Simulation summary

crystal & case & method & remark & per-cell infrared absorption intensity summed over x and y in the surface plane [km/mol] \\
\hline
α-cristobalite SiO₂(101) slab bearing 4.9 single silanols (≡Si-OH) per square nanometer of surface & band of the Hf-O stretch of OH bonded to Hf (one mode per cell) at the reacting site before the step Hf-O-H* + Zr(NMe2)4 → Hf-O-Zr(NMe2)3* + HNMe2 (earlier: HfCl4 binds at O-H and loses Cl as HCl, then H2O replaces the grafted group's Cl with OH, releasing HCl (three times)), simulation cell of 1.6 nm² & PBEsol & not checked against measurements; less sure, as it couples to atoms that were held; rough, from few k-points & 180 \\